Simulation summary

Calculations on V_Se (q = 0) (site 2 of 5) in CdZn5SSe5 (P3m1, trigonal) (36-atom cell) with HSEsol yield a computed maximum bandgap in the neighbourhood of the Fermi energy of 2.276 eV and a computed energy gap between occupied and unoccupied states of 2.276 eV.
Calculations on SrHfIr2Al (I-4m2) with PBEsol yield a wavenumber of the lowest-lying optical phonon at the Brillouin zone centre (negative if imaginary) of 103.7 1/cm.
Calculations on Mg2ScCu (I4/mmm) with r2SCAN yield an a of 4.469 Å, a c-axis lattice parameter of 15.64 Å, a theoretical density of 3.340 g/cm³, an average distance from each atom to its closest neighbor of 2.836 Å and a shortest interatomic distance of 2.715 Å.
With r2SCAN, we obtain for TaMnRh6 (P4/mmm) a formation energy per atom of -0.4 eV/atom.
With PET-OMat-S (machine-learned potential), we obtain for In_Sn (site 2 of 3) in Sn5Te7 (P-3m1, trigonal) (1 in 15) (remark: doubtful: it includes the strain energy of another functional's geometry) a substitution energy E_sub of -0.1 eV.
Calculations on NiCu2(0001) (P-3m1, trigonal) (18.4 Å film) with HSE06 (remark: doubtful: it includes the strain energy of another functional's geometry) yield a surface energy γ of 1.3 J/m².
Calculations on the (100) surface of La2AgCu (Pmn21) (7.0 Å film) with BLYP yield an E_vac − EF of 2.2 eV.
With PBEsol, we obtain for Mg4Ag5AuInHg (P2/m, monoclinic) a formation energy per atom of -0.2 eV/atom.
With PBEsol, we obtain for Ni2PtF8 (C2/m, monoclinic) (remark: not the ground state) a maximum local spin moment of 1.637 Bohr magnetons.
Calculations on L21 ZrCu2In(110) (4.5 Å film) with vdW-DF-cx yield an electronic DOS in a window of about ±0.2 eV centered on the Fermi energy of 0.711 states/eV per atom.
Calculations on In_Ni in Ni3Si (trinickel silicide) (Pm-3m, cubic) (1 in 24) with PBEsol yield a substitution energy E_sub of 2.1 eV.
Calculations on the (110) surface of Tl4InBr5 (I4/m) (14.6 Å film) with HSE06 yield an E_vac − E_VBM of 5.4 eV.
With PBEsol+SOC, we obtain for the (001) surface of USb (Fm-3m) (12.2 Å film) a surface energy γ of 0.8 J/m².
With TM, we obtain for Hf5ZrSn2Ge (Amm2, orthorhombic) a V/N of 21 A^3/atom.
Calculations on La3YBi2Sb2 (Cmmm, orthorhombic) with PET-OMat-S (machine-learned potential) yield a compression modulus of 50 GPa.
With r2SCAN, we obtain for V_Sn (q = 0) (next to 3 Ge and 1 Sn) in ordered Sn0.5Ge0.25Si0.25 (Cm, monoclinic) (24-atom cell) an electronic DOS in a window of about ±0.4 eV centered on the Fermi energy of 0.177 states/eV per atom.
Calculations on LaAuGa2 (Cmcm) with r2SCAN+SOC yield a formation energy per atom of -0.8 eV/atom.
With r2SCAN+SOC, we obtain for Pd2AuSn4 (C2/m, monoclinic) an electronic DOS in a window of about ±0.4 eV centered on the Fermi energy of 0.348 states/eV per atom.
Calculations on TaRu2Ge (I4/mmm, tetragonal) with HSE06 (remark: doubtful: it includes the strain energy of another functional's geometry) yield a formation energy per atom of -0.6 eV/atom.
Calculations on the (100) surface of CsBr2 (I4/mmm) (12.2 Å film) with MS2 yield an E_vac − E_VBM of 5.3 eV.
With r2SCAN, we obtain for Sc2FeAg (P4/mmm, tetragonal) a formation energy per atom of -0.1 eV/atom.
Calculations on Zr3NbTe8 (R-3m, rhombohedral) with r2SCAN (remark: doubtful: it includes the strain energy of another functional's geometry) yield a formation energy per atom of -0.9 eV/atom.
With HSE06, we obtain for NiSnSb(010) (Pmn2_1, orthorhombic) (10.9 Å film) (remark: doubtful) an electronic DOS in a window of about ±0.2 eV centered on the Fermi energy of 0.431 states/eV per atom.
With PBEsol, we obtain for Mg5ZnO6 (P-4m2, tetragonal) a formation energy per atom of -2.4 eV/atom.